First-principles data

amorphous SiO2 with a surface OH density of 4.1 nm⁻², band of the Si-O stretch of O bonded to Ru and Si (one mode per cell) at the reacting site before the step O-H* + O-Ru(C5H5)* → (O)2Ru* + CpH (earlier: RuCp2 binds at O-H and loses Cp as CpH), supercell cross-section 1.5 nm²
functional: r²SCAN+rVV10
remark: such values missed their lab check in r2SCAN+rVV10; one small patch, and a learned potential made the glass
harm. freq.: 1082 cm^-1
harmonic freq. (deuterated, H → D): 1068 cm^-1

Rh(111) (clean surface), ordered monolayer of the carboxylic acid C7H5F9O2 (R-COOH → RCOO* + ½ H2, R = 1H,1H,2H,2H-perfluorohexyl), surface density 2.68 molecules per nm², 1 in each cell
functional: optB88-vdW on rev-vdW-DF2 geometries
remark: this kind of calculation missed its lab check; such changes were mostly too negative; noisy by about 0.05 eV
work function shift relative to the uncoated surface: -0.46 eV

N vacancy with added F near the interface of Si3N4 on the polar faces of Al0.25Ga0.75N, depth 1.4 Å in Al0.25Ga0.75N from interface 1 between metal-polar (0001) Al0.25Ga0.75N and Si3N4
functional: r2SCAN
remark: one site in one model; a metastable level in HSE06; the same calculation in HSE06 missed its lab check
(+2/+1) charge transition level above the VBM of Al0.25Ga0.75N: 2.53 eV
(+1/0) charge transition level above the VBM of Al0.25Ga0.75N: 1.90 eV

magnesia, V_{Mg}-Al_{Mg}, lowest-energy configuration for each charge state
functional: HSE06
remark: not checked against measurements
E_f(strained) − E_f(unstrained) for q = -1 at EF = E_VBM, hydrostatic ΔV/V0 = -1.5%: -39 meV
E_f(strained) − E_f(unstrained) for q = -1 at EF = E_VBM, hydrostatic ΔV/V0 = +1.5%: 32 meV
strain-induced change in formation energy of the defect in charge state -1 with the Fermi level at the valence band maximum, most favourable orientation, (001) biaxial strain of -2%: -183 meV
strain-induced change in formation energy of the defect in charge state -1 with the Fermi level at the valence band maximum, most favourable orientation, (001) biaxial strain of +2%: -16 meV
formation energy at -1% strain under [110] uniaxial stress relative to the unstrained crystal, charge state -1, energetically most favourable orientation, Fermi level at the valence band maximum: -71 meV
formation energy at +1% strain under [110] uniaxial stress relative to the unstrained crystal, charge state -1, energetically most favourable orientation, Fermi level at the valence band maximum: -44 meV

the reactant complex of the gas-phase ligand exchange AlF3 + BBr3 → AlBrF2 + BBr2F, singlet
functional: PBE0-D3(BJ)//ωB97X-D3(BJ)
remark: not checked against measurements
ΔH_298 with respect to the isolated reactants: -44.6 kJ/mol

amorphous gallium-zinc oxide (5:1 Ga:Zn), Ga atom (bonded to 4 O at 1.78 to 1.89 Å), pristine structure from quench run 7
functional: r2SCAN
remark: such values missed their lab check; a learned potential made the glass
nuclear quadrupole coupling constant C_Q of ⁷¹Ga: -14.3 MHz
η (EFG): 0.68

amorphous gallium-zinc oxide (1:5 Ga:Zn), O atom (bonded to 4 Zn; 3.87 Å from the defect) at interstitial H (charge +1; as a hydroxyl; nearest metals Zn at 2.3 Å, Zn at 2.3 Å, Zn at 2.4 Å, Zn at 2.6 Å and Zn at 2.9 Å)
functional: HSE06 on r²SCAN geometries
remark: such values missed their lab check; a learned potential made the glass
¹⁷O QCC (C_Q): -1.87 MHz

GeSe (amorphous), one N2 molecule, most stable location in one simulation box, center-to-nearest-atom distance in undisturbed glass: 2.87 Å, shortest contact: N···Ge 3.07 Å
functional: r²SCAN+rVV10
remark: not checked against measurements; a learned potential made the glass
dissolution energy (referenced to the free gas, negative if favorable): 0.22 eV
zero-point vibrational energy (ZPVE) correction to the solution energy: 0.04 eV

Cu2Al3 (space group P-3m1), O at a vacancy of Cu near Cu on Al's site, replacing one 2d Al atom
functional: r²SCAN + defect scattering theory
remark: not checked against measurements
isotropic average of the dilute-limit defect resistivity per at.%: 32.5 μΩ cm per at.%
Δρ0,a/c in the dilute limit: 30.1 μΩ cm per at.%
Δρ0,c per at.% in the dilute limit: 37.2 μΩ cm per at.%

MgZnO2 (Pmc21) with W on 6.25% of the Mg sites (1.3×10²¹ cm⁻³), ordered alloy, periodic array of neutral dopants, at the undoped r2SCAN lattice, site symmetry m, no spin-orbit coupling
functional: HSE06 on r²SCAN geometries
remark: not checked against measurements; another form is close in energy, and other methods may prefer it
mean energy of the lowest W d resonance in the minority spin channel of the conduction band relative to the VBM: 5.91 eV
bottom of the lowest W d level in the minority-spin channel of the conduction band, relative to the valence band maximum: 5.81 eV
lowest minority-spin W d CB resonance, upper edge above Ev: 5.97 eV
occupancy of the lowest W d level in the conduction band, minority spin: 0.0 %
localization on W of the lowest minority-spin W d level in the CB: 63 %

GaN(10-10) with one NH2 on each top Ga and one H on each top N, after 1.0 NH2 per nm² are replaced by Br, reaction NH2(surface) + HBr(g) → Br(surface) + NH3(g), 0.99 nm^2 surface supercell
functional: r²SCAN+rVV10
remark: not checked against measurements
mean energy change of the reaction on going from zero to this coverage: -1.22 eV

adsorbate-free Cu (111) facet, Cl atom (bonded to 3 Cu of the surface) of the adsorbed product of the step AlCl3 → AlCl2* + Cl*, θ = 1.14 nm⁻²
functional: RPBE ΔSCF on r²SCAN+rVV10 geometries
remark: its lab check passed, but had no case like this; the product may have lower forms
EB(Cl 2p3/2) (EF = 0, calibrated to one experimental line): 198.37 eV